| compound | theory | shortest C-Ru distance (adsorbate C, surface Ru) [Å] | longest F–C bond in the adsorbed species [Å] |
|---|---|---|---|
| CF3* on Ru(0001) | rev-vdW-DF2 | 2.10 | 1.46 |